Relaxed structures from a DFT study of Re at the Σ3 (111)[1-10] symmetric tilt grain boundary in fcc Cu

They can include metastable forms and reference structures, such as a clean host or a free molecule. Learned potentials proposed many of the starting structures, and made any amorphous part.

A periodic cell (Cu143Re), relaxed in r2SCAN with the first 12 atoms held:
144
Lattice="7.5851 -4.3793 0 7.5851 4.3793 0 0 0 24.7719" pbc="T T T"
Cu 5.057 -2.19 0
Cu 7.585 -2.19 0
Cu 10.113 -2.19 0
Cu 1.264 0 0
Cu 3.793 0 0
Cu 6.321 0 0
Cu 8.849 0 0
Cu 11.378 0 0
Cu 13.906 0 0
Cu 5.057 2.19 0
Cu 7.585 2.19 0
Cu 10.113 2.19 0
Cu 6.315 -2.916 2.064
Cu 8.844 -2.917 2.066
Cu 2.522 -0.726 2.066
Cu 5.051 -0.727 2.066
Cu 7.58 -0.726 2.065
Cu 10.107 -0.726 2.066
Cu 12.636 -0.727 2.066
Cu 3.786 1.463 2.064
Cu 6.314 1.463 2.066
Cu 8.844 1.464 2.064
Cu 11.373 1.463 2.066
Cu 7.58 3.653 2.066
Cu 7.573 -3.642 4.125
Cu 3.78 -1.453 4.124
Cu 6.31 -1.454 4.126
Cu 8.838 -1.455 4.124
Cu 11.367 -1.452 4.126
Cu 2.519 0.736 4.125
Cu 5.045 0.736 4.125
Cu 7.573 0.736 4.126
Cu 10.103 0.737 4.125
Cu 12.631 0.736 4.126
Cu 6.311 2.927 4.124
Cu 8.839 2.924 4.125
Cu 5.037 -2.178 6.184
Cu 7.568 -2.18 6.187
Cu 10.1 -2.18 6.186
Cu 1.249 0.009 6.179
Cu 3.779 0.01 6.187
Cu 6.305 0.009 6.192
Cu 8.834 0.004 6.184
Cu 11.362 0.01 6.192
Cu 13.889 0.01 6.187
Cu 5.046 2.201 6.184
Cu 7.57 2.197 6.186
Cu 10.098 2.197 6.187
Cu 6.292 -2.902 8.241
Cu 8.829 -2.907 8.238
Cu 2.509 -0.719 8.238
Cu 3.78 1.477 8.243
Cu 8.829 1.462 8.243
Cu 7.564 3.661 8.238
Cu 5.031 -0.716 8.255
Cu 7.564 -0.724 8.254
Cu 10.092 -0.723 8.255
Cu 12.626 -0.714 8.254
Cu 6.304 1.475 8.255
Cu 11.353 1.475 8.255
Cu 7.547 -3.627 10.285
Cu 8.823 -1.452 10.318
Cu 3.761 -1.441 10.32
Cu 6.284 -1.441 10.313
Cu 11.364 -1.441 10.313
Cu 7.562 0.733 10.313
Cu 10.086 0.733 10.313
Cu 2.515 0.753 10.287
Cu 5.04 0.752 10.313
Cu 12.608 0.752 10.313
Cu 6.301 2.938 10.318
Cu 8.823 2.92 10.287
Cu 5.011 -2.163 12.388
Cu 7.529 -2.158 12.388
Cu 10.112 -2.156 12.386
Re 1.233 0.018 12.388
Cu 3.788 0.033 12.386
Cu 6.291 0.016 12.386
Cu 8.82 -0.002 12.386
Cu 11.349 0.018 12.386
Cu 13.85 0.033 12.388
Cu 5.044 2.216 12.386
Cu 7.556 2.175 12.386
Cu 10.083 2.177 12.386
Cu 7.547 -3.627 14.489
Cu 8.825 -1.452 14.454
Cu 3.762 -1.442 14.454
Cu 6.285 -1.442 14.46
Cu 11.365 -1.441 14.46
Cu 7.562 0.732 14.46
Cu 10.087 0.734 14.459
Cu 2.517 0.751 14.486
Cu 5.04 0.751 14.459
Cu 12.608 0.752 14.46
Cu 6.303 2.937 14.454
Cu 8.825 2.919 14.486
Cu 6.292 -2.903 16.533
Cu 8.83 -2.907 16.535
Cu 2.509 -0.718 16.534
Cu 5.032 -0.716 16.518
Cu 7.565 -0.725 16.518
Cu 10.093 -0.722 16.518
Cu 12.628 -0.714 16.518
Cu 3.781 1.477 16.53
Cu 6.304 1.474 16.518
Cu 8.829 1.461 16.53
Cu 11.353 1.475 16.518
Cu 7.565 3.66 16.535
Cu 5.037 -2.178 18.59
Cu 7.569 -2.18 18.587
Cu 10.1 -2.179 18.586
Cu 1.249 0.009 18.594
Cu 3.778 0.01 18.584
Cu 6.305 0.008 18.581
Cu 8.834 0.004 18.589
Cu 11.363 0.01 18.581
Cu 13.89 0.009 18.587
Cu 5.046 2.201 18.589
Cu 7.569 2.196 18.586
Cu 10.097 2.197 18.584
Cu 7.573 -3.642 20.648
Cu 3.779 -1.452 20.647
Cu 6.31 -1.453 20.647
Cu 8.838 -1.455 20.649
Cu 11.366 -1.452 20.647
Cu 2.518 0.737 20.646
Cu 5.045 0.737 20.646
Cu 7.573 0.736 20.647
Cu 10.102 0.737 20.646
Cu 12.631 0.736 20.647
Cu 6.311 2.927 20.649
Cu 8.838 2.925 20.646
Cu 6.315 -2.916 22.708
Cu 8.843 -2.916 22.706
Cu 2.521 -0.726 22.707
Cu 5.051 -0.727 22.706
Cu 7.579 -0.726 22.707
Cu 10.107 -0.725 22.707
Cu 12.635 -0.726 22.707
Cu 3.786 1.463 22.708
Cu 6.314 1.463 22.706
Cu 8.843 1.464 22.708
Cu 11.372 1.464 22.706
Cu 7.579 3.653 22.706

A periodic cell (Cu143Re), relaxed in r2SCAN with the first 12 atoms held:
144
Lattice="7.5851 -4.3793 0 7.5851 4.3793 0 0 0 24.7719" pbc="T T T"
Cu 5.057 -2.19 0
Cu 7.585 -2.19 0
Cu 10.113 -2.19 0
Cu 1.264 0 0
Cu 3.793 0 0
Cu 6.321 0 0
Cu 8.849 0 0
Cu 11.378 0 0
Cu 13.906 0 0
Cu 5.057 2.19 0
Cu 7.585 2.19 0
Cu 10.113 2.19 0
Cu 6.315 -2.916 2.067
Cu 8.842 -2.915 2.066
Cu 2.523 -0.727 2.066
Cu 5.049 -0.725 2.064
Cu 7.579 -0.726 2.067
Cu 10.107 -0.728 2.064
Cu 12.635 -0.725 2.066
Cu 3.788 1.463 2.065
Cu 6.314 1.463 2.065
Cu 8.842 1.463 2.066
Cu 11.371 1.464 2.065
Cu 7.58 3.654 2.064
Cu 7.573 -3.642 4.128
Cu 3.781 -1.455 4.127
Cu 6.305 -1.451 4.123
Cu 8.837 -1.453 4.128
Cu 11.368 -1.453 4.125
Cu 2.517 0.736 4.12
Cu 5.047 0.738 4.127
Cu 7.573 0.737 4.129
Cu 10.102 0.732 4.122
Cu 12.63 0.737 4.129
Cu 6.313 2.929 4.122
Cu 8.838 2.925 4.125
Cu 5.037 -2.178 6.192
Cu 7.559 -2.175 6.183
Cu 10.097 -2.18 6.181
Cu 1.247 0.01 6.181
Cu 3.777 0.009 6.181
Cu 6.301 0.012 6.192
Cu 8.831 0.006 6.191
Cu 11.361 0.006 6.192
Cu 13.892 0.013 6.191
Cu 5.048 2.205 6.183
Cu 7.571 2.201 6.192
Cu 10.096 2.19 6.183
Cu 8.814 -2.899 8.23
Cu 2.507 -0.734 8.231
Cu 3.785 1.48 8.231
Cu 6.292 -2.903 8.254
Cu 5.035 -0.718 8.255
Cu 7.557 -0.713 8.254
Cu 10.091 -0.718 8.254
Cu 12.628 -0.713 8.254
Cu 6.308 1.476 8.253
Cu 8.828 1.463 8.254
Cu 11.357 1.463 8.253
Cu 7.564 3.663 8.254
Cu 7.535 -3.635 10.323
Cu 3.779 -1.468 10.32
Cu 6.295 -1.445 10.321
Cu 8.812 -1.423 10.323
Cu 11.368 -1.423 10.322
Re 2.503 0.745 10.32
Cu 5.058 0.746 10.32
Cu 7.56 0.743 10.32
Cu 10.089 0.743 10.321
Cu 12.618 0.745 10.32
Cu 6.298 2.934 10.321
Cu 8.812 2.91 10.322
Cu 5.035 -2.177 12.393
Cu 7.556 -2.173 12.395
Cu 10.086 -2.158 12.414
Cu 1.223 0.008 12.414
Cu 3.776 0.01 12.415
Cu 6.299 0.013 12.393
Cu 8.821 0.023 12.394
Cu 11.352 0.023 12.393
Cu 13.872 0.013 12.394
Cu 5.032 2.205 12.396
Cu 7.552 2.201 12.393
Cu 10.087 2.204 12.396
Cu 7.559 -3.636 14.472
Cu 3.775 -1.452 14.47
Cu 6.299 -1.447 14.456
Cu 8.825 -1.443 14.472
Cu 11.36 -1.443 14.47
Cu 2.508 0.742 14.468
Cu 5.041 0.741 14.47
Cu 7.563 0.742 14.457
Cu 10.093 0.74 14.456
Cu 12.621 0.743 14.457
Cu 6.302 2.933 14.456
Cu 8.826 2.926 14.47
Cu 6.301 -2.907 16.524
Cu 8.833 -2.91 16.527
Cu 2.512 -0.722 16.525
Cu 5.041 -0.721 16.526
Cu 7.565 -0.719 16.524
Cu 10.097 -0.721 16.528
Cu 12.63 -0.717 16.524
Cu 3.778 1.47 16.525
Cu 6.308 1.472 16.523
Cu 8.833 1.464 16.524
Cu 11.361 1.465 16.523
Cu 7.569 3.659 16.528
Cu 5.041 -2.181 18.586
Cu 7.571 -2.182 18.585
Cu 10.1 -2.182 18.586
Cu 1.251 0.007 18.586
Cu 3.78 0.007 18.585
Cu 6.306 0.01 18.586
Cu 8.834 0.005 18.588
Cu 11.365 0.007 18.587
Cu 13.894 0.011 18.588
Cu 5.044 2.198 18.584
Cu 7.573 2.197 18.587
Cu 10.1 2.197 18.584
Cu 7.576 -3.643 20.648
Cu 3.781 -1.453 20.648
Cu 6.311 -1.454 20.645
Cu 8.84 -1.455 20.648
Cu 11.367 -1.455 20.648
Cu 2.519 0.736 20.643
Cu 5.046 0.737 20.648
Cu 7.575 0.736 20.647
Cu 10.103 0.735 20.647
Cu 12.631 0.736 20.647
Cu 6.311 2.926 20.647
Cu 8.84 2.926 20.648
Cu 6.315 -2.916 22.706
Cu 8.845 -2.917 22.706
Cu 2.523 -0.725 22.707
Cu 5.051 -0.727 22.707
Cu 7.58 -0.727 22.706
Cu 10.107 -0.727 22.707
Cu 12.636 -0.726 22.706
Cu 3.785 1.462 22.707
Cu 6.315 1.463 22.708
Cu 8.843 1.464 22.707
Cu 11.372 1.463 22.708
Cu 7.579 3.653 22.707

A slab (Cu143Re), relaxed in r2SCAN with the first 12 atoms held:
144
Lattice="7.5851 -4.3793 0 7.5851 4.3793 0 0 0 35.64" pbc="T T F"
Cu 5.057 -2.19 18.85
Cu 7.586 -2.19 18.85
Cu 10.114 -2.19 18.85
Cu 1.265 0 18.85
Cu 3.793 0 18.85
Cu 6.322 0 18.85
Cu 8.85 0 18.85
Cu 11.378 0 18.85
Cu 13.907 0 18.85
Cu 5.057 2.189 18.85
Cu 7.586 2.189 18.85
Cu 10.114 2.189 18.85
Cu 1.267 0.034 6.408
Cu 7.558 2.173 6.408
Cu 10.145 2.173 6.409
Cu 5.079 -2.204 6.467
Cu 7.59 -2.165 6.468
Cu 10.112 -2.165 6.469
Cu 3.801 0.004 6.472
Cu 6.301 -0.009 6.469
Cu 8.851 -0.008 6.472
Cu 11.402 -0.01 6.467
Cu 13.901 0.004 6.471
Cu 5.039 2.175 6.468
Re 8.85 2.921 8.43
Cu 7.572 -3.622 8.513
Cu 3.823 -1.461 8.513
Cu 6.322 -1.459 8.527
Cu 8.85 -1.461 8.521
Cu 11.379 -1.459 8.527
Cu 5.06 0.732 8.521
Cu 7.57 0.706 8.513
Cu 10.131 0.706 8.512
Cu 12.641 0.732 8.52
Cu 2.543 0.757 8.512
Cu 6.292 2.919 8.513
Cu 6.316 -2.916 10.584
Cu 8.851 -2.917 10.581
Cu 2.533 -0.727 10.577
Cu 5.062 -0.725 10.584
Cu 7.587 -0.736 10.584
Cu 10.113 -0.736 10.584
Cu 12.637 -0.725 10.584
Cu 3.799 1.463 10.584
Cu 6.32 1.459 10.581
Cu 8.85 1.456 10.577
Cu 11.381 1.459 10.58
Cu 7.582 3.652 10.578
Cu 5.053 -2.185 12.646
Cu 7.583 -2.193 12.646
Cu 10.113 -2.192 12.646
Cu 1.263 0 12.646
Cu 3.794 0.004 12.648
Cu 6.323 0.003 12.646
Cu 8.847 -0.002 12.648
Cu 11.372 0.003 12.646
Cu 13.903 0.003 12.65
Cu 5.059 2.194 12.646
Cu 7.585 2.192 12.646
Cu 10.112 2.192 12.646
Cu 7.585 -3.649 14.713
Cu 3.791 -1.458 14.712
Cu 6.321 -1.459 14.713
Cu 8.849 -1.462 14.716
Cu 11.378 -1.459 14.713
Cu 2.528 0.73 14.714
Cu 5.059 0.732 14.716
Cu 7.585 0.731 14.714
Cu 10.112 0.731 14.712
Cu 12.638 0.732 14.715
Cu 6.321 2.92 14.713
Cu 8.849 2.92 14.716
Cu 6.32 -2.918 16.779
Cu 8.848 -2.919 16.78
Cu 2.527 -0.729 16.779
Cu 5.055 -0.73 16.779
Cu 7.583 -0.728 16.779
Cu 10.113 -0.728 16.778
Cu 12.641 -0.729 16.779
Cu 3.79 1.461 16.779
Cu 6.321 1.462 16.78
Cu 8.848 1.461 16.779
Cu 11.376 1.461 16.78
Cu 7.584 3.651 16.779
Cu 6.323 -2.92 20.92
Cu 8.851 -2.92 20.92
Cu 2.529 -0.731 20.922
Cu 5.058 -0.731 20.92
Cu 7.586 -0.73 20.92
Cu 10.115 -0.73 20.92
Cu 12.643 -0.731 20.919
Cu 3.793 1.459 20.92
Cu 6.322 1.459 20.92
Cu 8.851 1.46 20.922
Cu 11.379 1.459 20.92
Cu 7.588 3.648 20.922
Cu 7.588 -3.65 22.986
Cu 3.795 -1.461 22.986
Cu 6.324 -1.461 22.986
Cu 8.852 -1.46 22.985
Cu 11.381 -1.46 22.986
Cu 2.531 0.729 22.986
Cu 5.059 0.729 22.985
Cu 7.588 0.729 22.986
Cu 10.117 0.729 22.986
Cu 12.645 0.729 22.985
Cu 6.324 2.918 22.986
Cu 8.852 2.919 22.988
Cu 5.059 -2.19 25.051
Cu 7.588 -2.19 25.051
Cu 10.115 -2.19 25.051
Cu 1.266 0 25.052
Cu 3.795 0 25.051
Cu 6.323 0 25.051
Cu 8.851 0 25.051
Cu 11.38 0 25.051
Cu 13.908 0 25.05
Cu 5.059 2.189 25.051
Cu 7.587 2.189 25.052
Cu 10.116 2.189 25.052
Cu 6.321 -2.919 27.11
Cu 8.849 -2.918 27.111
Cu 2.528 -0.729 27.11
Cu 5.056 -0.729 27.11
Cu 7.586 -0.728 27.111
Cu 10.114 -0.728 27.111
Cu 12.642 -0.729 27.11
Cu 3.792 1.46 27.111
Cu 6.321 1.461 27.111
Cu 8.849 1.461 27.11
Cu 11.378 1.461 27.111
Cu 7.585 3.651 27.111
Cu 7.587 -3.649 29.153
Cu 3.795 -1.46 29.153
Cu 6.323 -1.46 29.152
Cu 8.851 -1.46 29.153
Cu 11.38 -1.46 29.152
Cu 2.531 0.73 29.153
Cu 5.059 0.73 29.153
Cu 7.587 0.73 29.153
Cu 10.116 0.73 29.153
Cu 12.644 0.73 29.153
Cu 6.323 2.919 29.153
Cu 8.851 2.919 29.152

A slab (Cu143Re, net moment 1.5 μB), relaxed in r2SCAN with the first 12 atoms held:
144
Lattice="7.5851 -4.3793 0 7.5851 4.3793 0 0 0 35.64" pbc="T T F"
Cu 5.057 -2.19 18.85
Cu 7.586 -2.19 18.85
Cu 10.114 -2.19 18.85
Cu 1.265 0 18.85
Cu 3.793 0 18.85
Cu 6.322 0 18.85
Cu 8.85 0 18.85
Cu 11.378 0 18.85
Cu 13.907 0 18.85
Cu 5.057 2.189 18.85
Cu 7.586 2.189 18.85
Cu 10.114 2.189 18.85
Cu 5.055 -2.188 6.482
Cu 7.583 -2.188 6.481
Cu 10.111 -2.188 6.482
Cu 1.262 0.002 6.482
Cu 3.791 0.002 6.482
Cu 6.319 0.002 6.481
Cu 8.847 0.001 6.482
Cu 11.376 0.001 6.482
Cu 13.904 0.002 6.482
Cu 5.055 2.191 6.482
Cu 7.583 2.192 6.482
Cu 10.111 2.191 6.482
Cu 7.582 -3.647 8.523
Cu 3.789 -1.457 8.523
Cu 6.318 -1.458 8.523
Cu 8.846 -1.458 8.523
Cu 11.374 -1.458 8.523
Cu 2.525 0.732 8.524
Cu 5.053 0.732 8.523
Cu 7.582 0.732 8.523
Cu 10.11 0.732 8.523
Cu 12.639 0.732 8.523
Cu 6.318 2.922 8.524
Cu 8.846 2.922 8.524
Cu 6.321 -2.919 10.583
Cu 8.849 -2.919 10.583
Cu 2.529 -0.73 10.583
Cu 5.057 -0.73 10.582
Cu 7.585 -0.73 10.583
Cu 10.114 -0.73 10.582
Cu 12.642 -0.73 10.583
Cu 3.793 1.46 10.583
Cu 6.321 1.46 10.583
Cu 8.849 1.46 10.583
Cu 11.378 1.46 10.583
Cu 7.585 3.65 10.582
Cu 5.057 -2.189 12.648
Cu 7.585 -2.189 12.648
Cu 10.113 -2.189 12.648
Cu 1.264 0 12.648
Cu 3.793 0 12.647
Cu 6.321 0 12.648
Cu 8.849 0 12.648
Cu 11.377 0.001 12.648
Cu 13.906 0 12.648
Cu 5.057 2.19 12.648
Cu 7.584 2.19 12.648
Cu 10.113 2.19 12.648
Cu 7.583 -3.648 14.714
Cu 3.791 -1.458 14.714
Cu 6.319 -1.459 14.716
Cu 8.848 -1.459 14.714
Cu 11.376 -1.459 14.714
Cu 2.527 0.731 14.713
Cu 5.055 0.73 14.714
Cu 7.584 0.731 14.714
Cu 10.112 0.731 14.716
Cu 12.64 0.731 14.714
Cu 6.319 2.921 14.716
Cu 8.847 2.921 14.714
Cu 6.32 -2.919 16.78
Cu 8.848 -2.919 16.779
Cu 2.527 -0.728 16.778
Cu 5.055 -0.729 16.78
Cu 7.584 -0.729 16.78
Cu 10.112 -0.729 16.78
Cu 12.64 -0.728 16.78
Cu 3.791 1.46 16.778
Cu 6.319 1.46 16.78
Cu 8.847 1.461 16.78
Cu 11.376 1.461 16.78
Cu 7.584 3.65 16.78
Cu 6.322 -2.919 20.922
Cu 8.849 -2.919 20.92
Cu 2.529 -0.731 20.92
Cu 5.055 -0.729 20.92
Cu 7.585 -0.731 20.922
Cu 10.114 -0.733 20.92
Cu 12.643 -0.73 20.921
Cu 3.794 1.46 20.92
Cu 6.322 1.46 20.921
Cu 8.85 1.459 20.921
Cu 11.378 1.459 20.921
Cu 7.588 3.65 20.92
Cu 7.581 -3.647 22.986
Cu 3.79 -1.463 22.986
Cu 6.314 -1.456 22.985
Cu 8.845 -1.458 22.986
Cu 11.38 -1.458 22.985
Cu 2.527 0.731 22.977
Cu 5.059 0.734 22.986
Cu 7.585 0.731 22.989
Cu 10.112 0.723 22.985
Cu 12.641 0.73 22.989
Cu 6.326 2.924 22.985
Cu 8.85 2.917 22.985
Cu 7.572 -2.182 25.048
Cu 10.112 -2.184 25.035
Cu 1.259 -0.001 25.035
Cu 3.794 -0.001 25.034
Cu 5.066 2.198 25.049
Cu 10.111 2.178 25.049
Cu 5.05 -2.188 25.061
Cu 6.316 0.004 25.061
Cu 8.845 -0.004 25.061
Cu 11.377 -0.003 25.061
Cu 13.907 0.005 25.061
Cu 7.587 2.191 25.061
Cu 6.313 -2.914 27.127
Cu 8.834 -2.911 27.079
Cu 2.526 -0.745 27.078
Cu 5.05 -0.726 27.125
Cu 7.577 -0.727 27.126
Cu 10.112 -0.735 27.123
Cu 12.646 -0.727 27.126
Cu 3.804 1.468 27.078
Cu 6.324 1.465 27.126
Cu 8.848 1.454 27.126
Cu 11.375 1.454 27.126
Cu 7.588 3.653 27.123
Re 2.529 0.729 29.121
Cu 7.571 -3.644 29.202
Cu 3.796 -1.477 29.203
Cu 6.316 -1.457 29.181
Cu 8.837 -1.451 29.202
Cu 11.39 -1.451 29.201
Cu 5.072 0.734 29.203
Cu 7.586 0.729 29.172
Cu 10.114 0.723 29.179
Cu 12.642 0.729 29.172
Cu 6.327 2.922 29.179
Cu 8.847 2.903 29.201
